We ran hybrid DFT (HSE06) on trigonal CdZnTe₂ [P3m1, trigonal] and found that its calculated direct gap E_g,dir is 1.468 eV.
We ran HSE06@PBE on gamma-InSe [R3m] (at 4.5 GPa) and found that its calculated direct gap E_g,dir is 1.201 eV. Measurements on InSe (rhombohedral, R3m) at ambient pressure find a smallest direct gap of 1.35 eV.
When tetragonal Sc₂AlN₃ [I4/mmm, tetragonal] (+3% [110] uniaxial strain) is calculated with DFT-PBE, the calculated direct gap E_g,dir is 0.429 eV.
We ran revTPSS on tetragonal Pb₂ZrHfO₆ [P4mm, tetragonal] and found that its calculated direct gap E_g,dir is 2.468 eV.
When orthorhombic InGaAsP [Pmm2, orthorhombic] is calculated with hybrid DFT (HSE06), the calculated direct gap E_g,dir is 0.876 eV.
We ran HSE06@PBE on cubic Li₇AgO₄ [P4̄3m, cubic] and found that its calculated direct gap E_g,dir is 4.027 eV.
When monoclinic Mo₄SSe₇ [Cm, monoclinic] ((100) biaxial strain, ε = +1.6%) is calculated with PBE+D3(BJ), the calculated direct gap E_g,dir is 1.201 eV.
When trigonal Ga₂AlP₃ [P3m1, trigonal] is calculated with HSE06@PBE, the calculated direct gap E_g,dir is 2.823 eV.
When monoclinic B₃Al₅N₈ [Pm, monoclinic] is calculated with hybrid DFT (HSE06), the calculated direct gap E_g,dir is 5.157 eV.
When SrSe [Fm-3m] (on the lattice of CaSe) is calculated with DFT (r2SCAN), the calculated direct gap E_g,dir is 2.853 eV. As measured, unstrained SrSe (NaCl type, Fm-3m) has a smallest direct gap of 4.47 eV (single crystal, 2 K, direct gap at X point).
We ran HSE06@PBE on YLuO3 [P3m1] and found that its calculated direct gap E_g,dir is 6.268 eV.
We ran optB88-vdW on Sn3GeSe4 [Pm] (-1% biaxial strain in the (001) plane) and found that its calculated direct gap E_g,dir is 0.999 eV.
We ran GW (G₀W₀@PBE) on Al2PAs [R3m] (+1% biaxial strain in the (0001) plane, other dimensions held) and found that its calculated direct gap E_g,dir is 2.958 eV.
We ran HSE06@PBE on orthorhombic Al₄PAs₃ [Pmm2, orthorhombic] and found that its calculated direct gap E_g,dir is 2.083 eV.
We ran GW (G₀W₀@PBE) on cubic hafnium oxide [Fm3̄m, cubic] and found that its calculated direct gap E_g,dir is 5.159 eV. Experimentally, HfO2 (phase not stated) has a smallest direct gap of 5.9 eV.
When tetragonal Rb₂PbSnBr₆ [P4/m, tetragonal] (at p = 4 GPa) is calculated with HSEsol, the calculated direct gap E_g,dir is 0.760 eV.